Crystal & Theory & Remark & Adsorption energy (negative if bound) [eV] & Formation energy (against Ni(s), CH4(g) and H2(g)) [eV] \\
\hline
Ni(CH2CHCH2)2 adsorbed on Ni/Si-terminated NiSi(111) & rev-vdW-DF2 & this method missed its lab check & -3.20 & 4.11 \\